compound; symmetry; system; theory; result
wurtzite AlN; P63mc; Ge on Al's site next to a vacancy of Al, charge 0, spin 1, about C1 symmetry, nucleus: Al with 4 N at 1.87 to 1.89 Å, 1.87 Å from the atom with the most spin, the lower in isotropic coupling's size of 2 such; DD-PBE0 on HSE06 geometries; "aluminum-27 nuclear quadrupole coupling eQV_zz/h -2.98 MHz; ∫(ρ↑ − ρ↓) dV over the atom's Voronoi cell 0.001 electrons"
corundum (alumina); -; Y_Al–V_O center, charge -1, spin 1/2, about C1 symmetry, nucleus: Al with 5 O at 1.82 to 2.05 Å, 2.7 Å from the atom with the most spin; DFT-HSE06; "aluminum-27 nuclear quadrupole coupling eQV_zz/h -10.6 MHz; electric field gradient asymmetry parameter 0.21; ∫(ρ↑ − ρ↓) dV over the atom's Voronoi cell 0.222 electrons; PAW-sphere s spin population of the atom 0.049 electrons; p contribution to the site's PAW-sphere spin magnetisation 0.053 electrons; d-projected spin magnetization within the atom's PAW sphere 0.015 electrons"